First-principles data

T-phase (P42/nmc) Hf0.5Zr0.5O2 (101) film with 6 layers of metal ions and vacuum on both sides, indexed on a 3.6 × 3.6 × 5.2 Å cell, Hf and Zr in alternate planes, with 2 H2O taken up on each face, doped with 1 Sr for Hf and 1 O vacancy per 45 Å² cell, dopants in the second cation layer at the face with the higher vacuum level before doping
functional: r²SCAN on r²SCAN+rVV10 geometries
remark: the same calculation in r2SCAN+rVV10 missed its lab check; includes a lasting rearrangement of the host
dopant segregation energy referenced to the mid-film site, negative when segregation is favored: -0.441 eV per Sr